Simulation summary

* AlO(NO3) in P2_1, #4, start: r²SCAN: GW (G₀W₀@r2SCAN) calculated band gap E_g 7.7 eV
* Zn2N (zinc nitride) in P-3, #147: r2SCAN formation enthalpy 0.1 eV/atom
* Ag2MoO5 (silver molybdenum oxide) in I4_1/a, #88: r2SCAN+U magnetic moment 0.0 μB/atom
* Li-Co-Pt compound Li3CoPt4 in I4/mmm, #139: r2SCAN formation enthalpy -0.5 eV/atom
* Sc2Sn2O5 (scandium tin oxide) in Pc, #7: r2SCAN+rVV10 magnetic moment 0.0 μB/atom
* PbCu2O2 (lead copper oxide) in C2/c, #15: r2SCAN compression modulus 59 GPa
* Co-Pt-Be-Ga compound Co2Pt8Be7Ga3 in P4/mmm, #123: r2SCAN (remark: the magnetic order is undecided) magnetic moment 0.0 μB/atom
* Fe4Be21B3 (iron beryllium boride) in R-3m, #166: r2SCAN formation enthalpy 0.0 eV/atom
* KNaBa2S3 (potassium sodium barium sulfide) in R3m, #160: r2SCAN+rVV10 theoretical density 3.32 g/cc, decomposition energy (negative if stable) 62 meV/atom, cohesion energy 4.15 eV/atom
* Ge2WSe7 in Pc, #7: r2SCAN+rVV10 magnetic moment 0.0 μB/atom
* LaO2 (lanthanum oxide) in C2/m, #12: r2SCAN G-modulus 39 GPa, Young modulus 101 GPa
* Ag4PtSe3 in R-3: r2SCAN+rVV10 theoretical density 9.04 g/cc, decomposition energy (negative if stable) 39 meV/atom, cohesion energy 3.54 eV/atom, N(E_F) 0.13 per eV per atom
* V4(BO4)(PO4) in F-43m: r2SCAN+U magnetic moment 0.0 μB/atom
* Hf-V-Ni compound Hf2V5Ni3 in P2_1/m, #11: r2SCAN average volume per atom 14 Å3/atom
* ZnPdScF7 in Pmmm: r2SCAN magnetic moment 0.0 μB/atom
* MnFeCo in Cmcm, (010) surface: r2SCAN specific surface energy 1.6 J/m^2